| Crystal | Case | Functional | Remark | Result |
|---|---|---|---|---|
| BP (F-43m) with Si replacing 1.56% of the B atoms (6.7×10²⁰ cm⁻³) | periodic array of neutral dopants, at the undoped r2SCAN lattice, site symmetry -43m | DFT-r2SCAN | not checked against measurements | mean bond distance between the silicon atom and its first neighbours 2.162 angstrom; displacement Δr of Si relative to the host lattice site 0.00 angstrom; mean nearest-neighbour distance at the substitution site in the pristine host 1.964 angstrom |
| MoSe2 (2H polytype, P63/mmc) containing 6.7×10²⁰ Si atoms per cm³ on 2.08% of its Se lattice sites | bulk layered crystal, periodic array of neutral dopants, at the undoped r2SCAN+rVV10 lattice, site symmetry 3m | r2SCAN+rVV10 | not checked against measurements | mean bond distance between the silicon atom and its first neighbours 2.487 angstrom; minimum nearest-neighbor bond length d_min of Si 2.391 angstrom; maximum nearest-neighbour distance of Si 2.775 angstrom; displacement Δr of Si relative to the host lattice site 0.43 angstrom; mean nearest-neighbour distance at the substitution site in the pristine host 2.530 angstrom |
| silicon-doped GeO2 in the rutile (P42/mnm) structure (Si on 2.08% of Ge sites, 7.5×10²⁰ Si atoms per cm³) | periodic array of neutral dopants, at the undoped r2SCAN lattice, site symmetry mmm | DFT-r2SCAN | not checked against measurements | mean bond distance between the silicon atom and its first neighbours 1.810 angstrom; minimum nearest-neighbor bond length d_min of Si 1.792 angstrom; maximum nearest-neighbour distance of Si 1.845 angstrom; displacement Δr of Si relative to the host lattice site 0.00 angstrom; mean nearest-neighbour distance at the substitution site in the pristine host 1.888 angstrom |